Crystal, Space group, System, Theory, Remark, Axial hyperfine parameter b of ⁹¹Zr (defined by A∥ = a + 2b) [MHz]
monoclinic ZrO2, P2_1/c, "(Ge_Zr + Nb_Zr) complex, charge 0, spin 1/2, about C1 symmetry, nucleus: Zr with 7 O at 2.05 to 2.28 Å, 3.65 Å from the atom with the most spin", PBEsol on HSE06 geometries, hardly checked against measurements for such a metal; this charge is never the stable one; the isotropic part lacks core polarization, -1.57
HfZrO4, Pc, "Al on Zr's site next to Ta on Hf's site, polar orthorhombic phase, Hf and Zr in alternate (001) planes, charge +1, spin 1/2, about C1 symmetry, nucleus: Zr with 7 O at 2.04 to 2.30 Å, 3.67 Å from the atom with the most spin", HSE06, "hardly checked against measurements for such a metal; a lower, rearranged state exists; the isotropic part lacks core polarization", 0.15